First-principles data

According to r2SCAN, the Sc–B complex (Sc_Si–B_C) in 4H-silicon carbide (4H host, complex of charge 0 spanning the C site (4 Si atoms 1.88–1.90 Å away) and the Si site (4 C atoms 1.88–1.89 Å away)) has a mean Bader charge per atom for 3 Si atoms lying 2.3 Å from the defect center of 2.59 e, a net atomic charge from Bader analysis for one C atom 2.7 Å from the center of the defect of -2.62 e, a mean Bader charge per atom for 2 C atoms lying 2.8 Å from the defect center of -2.60 e, a net atomic charge from Bader analysis for one C atom 2.9 Å from the center of the defect of -2.70 e, a mean Bader charge per atom for 2 Si atoms lying 3.4 Å from the defect center of 2.74 e and a C Bader charge averaged over 2 atoms of the type with the lower signed value among 2 types 3.5 Å from the defect center of -2.73 e.
According to r²SCAN on r²SCAN+rVV10 geometries, a Si atom (bonded to 2 N and 2 C, and to O of the surface) of intact adsorbed SiMe2(NMe2)2 on hydroxylated w-ZnO(0001) with a bridging OH coverage of 5.6 nm⁻² (coverage = 0.92/nm2) (remark: the slab has an unscreened polarization field; a bond of the surface opens) has a net Bader charge of the silicon atom in the ground state of 2.94 e, a final-state partial charge on Si from Bader analysis, including the charge of the core hole of 2.32 e and a ΔN_Bader of the adsorbate (core-hole state minus ground state, overestimates charge transfer) of 0.29.